Computed values

## Ba2AuAs [Fm-3m, #225]
DFT-r2SCAN results
B_0: 39 GPa

## MgTi2Sn [P4/mmm, #123]
DFT-HSE06 results
E_form: -0.19 eV per atom

## PtAg3 [I4/mmm, #139]
r2SCAN+SOC results
E_form: 0.01 eV per atom

## K2NaPb2Cl8 [P-1, #2]
PBEsol+D3 results
remark: doubtful: it includes the strain energy of another functional's geometry
formation energy referenced to the P-1 phases of K3Pb2Cl8 and Na3Pb2Cl8: 0.427 meV/atom